DFT results

At the r²SCAN+rVV10 level, C (Immm) shows a rigidity modulus of 36 GPa and a Young's modulus of 86 GPa. As measured, C (diamond, Fd-3m) has a shear modulus of 530 GPa and a Young's modulus of 1000 GPa.

According to r²SCAN's bands fitted to HSE06's (with spin-orbit coupling), MgHg2CdTe4 (I-42m) has an input bandgap (HSE06+SOC) of 0.85 eV.

At the perturbation theory (r²SCAN) level, Cu3TaTe4 (P-43m) (temperature: 300, bands: hse06, carriers: holes, doping: 19) shows an ε$_{inf}$ specified in the AMSET settings of 8.8.

At the r2SCAN level, In3S4 (Cmmm) shows a crystallographic density D$_x$ of 4.93 g/cm³, a signed distance to the hull of all other phases (positive above) of 45 meV per atom, a cohesive energy of 3.41 eV per atom and a N(E$_F$) of 0.13 per eV per atom.

According to r2SCAN, B$_8$V$_3$ (C2/m) has a volume of 7.8 Å3/atom.

At the r2SCAN level, WB4 (P63/mmc) shows a crystallographic density D$_x$ of 9.13 g/cm³, a signed distance to the hull of all other phases (positive above) of 8 meV per atom, a cohesive energy of 6.79 eV per atom and a N(E$_F$) of 0.09 per eV per atom.

According to r2SCAN, B$_6$Nb$_5$Ni$_2$Tc (Amm2) has a crystallographic density D$_x$ of 8.08 g/cm³, a signed distance to the hull of all other phases (positive above) of 27 meV per atom, a cohesive energy of 6.75 eV per atom and a N(E$_F$) of 0.37 per eV per atom.

At the r2SCAN level, LiAl2PS2 (I-4m2) shows a volume of 19.9 Å3/atom.

At the r²SCAN+rVV10 level, a (30$\bar{1}$) slab of hexachlorobenzene (C$_6$Cl$_6$) shows a surface formation energy of 0.13 J m-2.

At the r²SCAN+rVV10 level, ReF4 (I4/mmm) (temperature: 300) shows a 4ph scattering rate Γ$_{4ph}$ normalised by the total rate for heat-carrying modes at room temperature (BTE with r2SCAN force constants) of 12.7 % and a Λ$_{50}$ at room temperature (phonon BTE, r2SCAN) of 14.5 nm.

According to r²SCAN+rVV10, the (110) surface of GaAlBi2 (I-42d) has an ionization energy of 4.33 eV.

According to r²SCAN+U, Er$_3$Ni$_2$O$_{14}$Sb$_3$ (C2) has a rigidity modulus of 103 GPa and a Young's modulus of 260 GPa.

According to r2SCAN, CaNi2O4 (Pbcm) has a maximum on-site magnetic moment of 0.83 Bohr magnetons, a saturation magnetisation μ_0M_s of 0.00 T and an energy change from FM to the most stable non-FM ordering of -4 meV per magnetic atom.

At the r²SCAN+rVV10 level, a (0001) slab of HfLi$_2$P$_2$ (P$\bar{3}$m1) shows a surface formation energy of 0.50 J m-2.

At the r2SCAN level, Al$_3$Be$_2$Mn$_2$Rh$_5$Se$_{16}$ (P2/m) shows a computed energy band gap of 0.75 eV.

According to r2SCAN, BeZrN2 (I-42d) has a net spin moment of 0.00 μ_B/atom.